crystal  symmetry  system  theory  result  experiment
Mg2AsCl  R3m  -  GGA-PBE  lattice constant a 4.384 Å; lattice constant c 19.73 Å; density 2.412 g/cm³; mean distance to the nearest neighbour 2.550 Å; shortest distance from As to its first shell of neighbours 2.476 Å; longest distance from As to its first shell of neighbours 2.546 Å  -
CoNiB2  P21/m  -1.6% uniaxial strain along [001]  GGA-PBEsol  lattice constant a 3.892 Å; lattice constant b 3.003 Å; lattice constant c 5.523 Å; density 7.549 g/cm³; mean distance to the nearest neighbour 1.937 Å; shortest distance from Ni to its first shell of neighbours 2.072 Å  -
Co3NiSi8  R-3m  at 10 GPa  GGA-PBE  lattice constant a 3.730 Å; lattice constant c 36.62 Å; density 5.195 g/cm³; mean distance to the nearest neighbour 2.265 Å; shortest distance from Si to its first shell of neighbours 2.243 Å; longest distance from Si to its first shell of neighbours 2.648 Å  -
SrPdCdGa2  P4/nmm  -  GGA-PBEsol  lattice constant a 4.405 Å; lattice constant c 10.90 Å; density 7.000 g/cm³; mean distance to the nearest neighbour 2.725 Å  -
wurtzite aluminum monophosphide  -  -  r²SCAN  lattice constant a 3.862 Å; lattice constant c 6.346 Å; density 2.348 g/cm³; mean distance to the nearest neighbour 2.367 Å; shortest distance from P to its first shell of neighbours 2.367 Å; longest distance from P to its first shell of neighbours 2.377 Å  AlP (cubic, F-43m): density = 2.4 g/cm³ (300 K)
CaCu5-type lanthanum pentanickel  P6/mmm  -1.6% biaxial strain in the (0001) plane  GGA-PBEsol  lattice constant a 4.838 Å; lattice constant c 3.967 Å; density 8.930 g/cm³; mean distance to the nearest neighbour 2.484 Å; shortest distance from Ni to its first shell of neighbours 2.419 Å; longest distance from Ni to its first shell of neighbours 2.426 Å  unstrained LaNi5 (CaCu5 type, P6/mmm): a = 5.02, c = 3.98 Å, density = 8.27 g/cm³ (from unit cell)
Cd3ZnTe4  Cm  -1.5% biaxial strain in the (001) plane  r²SCAN  lattice constant a 16.64 Å; lattice constant b 4.480 Å; lattice constant c 7.941 Å; density 5.734 g/cm³; mean distance to the nearest neighbour 2.735 Å; shortest distance from Cd to its first shell of neighbours 2.796 Å  -
Pt3Zn3Sn2  P-6m2  +3% biaxial strain in the (0001) plane  GGA-PBEsol  lattice constant a 6.241 Å; lattice constant c 4.040 Å; density 12.41 g/cm³; mean distance to the nearest neighbour 2.666 Å; shortest distance from Sn to its first shell of neighbours 2.748 Å; longest distance from Sn to its first shell of neighbours 3.128 Å  -